DFT results

Crystal	Space group	System	Method	Result
Hf6ON2	P-31m	(11-21) surface	DFT (r2SCAN)	electron work function 3.85 eV
Ca7La4Ge6	C2/m	(001) surface	DFT (r2SCAN)	electron work function 2.65 eV
Mg$_3$La$_4$O$_9$	Cmc2$_1$, #36	Ca$_{\mathrm{La}}$ center	the study of a defect (r2SCAN, against HSE06's band edges, with one trapped carrier's self-interaction removed)	defect formation energy (DFE) with E$_F$ at the center of the band gap, under defect-favoring growth conditions -0.22 eV
Li2InGaSi2Te2Se6	P1	-	r2SCAN+rVV10	shear modulus G 17 GPa; E 42 GPa
ScAuO$_2$	P6$_3$/mmc, #194	-	G0W0@r2SCAN (with r2SCAN's spin-orbit coupling added)	calculated min. direct gap (G0W0, incl. SOC) 3.23 eV; calculated energy difference between the lowest direct and fundamental quasiparticle gaps (G₀W₀ including spin–orbit coupling) 0.00 eV
hexagonal Li2O2	P63/mmc	(10-10) surface	DFT (r2SCAN)	ionization potential (IP) 3.64 eV
Ta$_{14}$KSi$_{14}$N$_{35}$	P-6, #174	-	r2SCAN+rVV10	bulk modulus 94 GPa
ZnAg$_3$O$_4$	R-3m, #166	-	hybrid DFT (HSE06)	calculated E$_{gap}$ 0.70 eV
Sc2TaC2Br	P-3m1	-	DFT (r2SCAN)	crystal elongation from the Wulff construction 1; Wulff area fraction of the main facet family 60 %; formation energy of a 5 nm nanoparticle -0.941 eV/atom; sphericity of the Wulff shape 0.68
W$_8$Sb$_{16}$O$_{47}$Se	P1, #1	-	r2SCANh	heat of formation -1.76 eV/atom
Pt$_{12}$FeMg$_3$	P4/mmm, #123	-	DFT (r2SCAN)	heat of formation -0.55 eV/atom
Al$_4$BeMgAgLi$_3$Se$_2$S$_8$	P1, #1	-	r2SCANh	volume 20.4 Å³/atom